First-principles data

Q: What does HSE06 hybrid DFT give for interstitial N near the interface of amorphous HfO2 on amorphous InGaZn4O7 (0.6 Å into the amorphous HfO2 from interface 2, bonded to 3 O at charge +5, bonded to 1 Hf + 1 In + 1 O + 1 Zn at charge -1) (remark: one site in one model; includes a wider rearrangement of the stack; not converged with the cell's size; its depth differs with its charge; this method missed its lab check; includes rebonding)?
A: The vertical defect level above the valence band edge of amorphous InGaZn4O7, charge state +5 to +4 is 2.57 eV, the E(q = +4, geometry of q = +5) − E(q = +4, relaxed geometry) is 1.35 eV and the total mass-weighted displacement, +5/+4 is 4.5 amu^½ Å.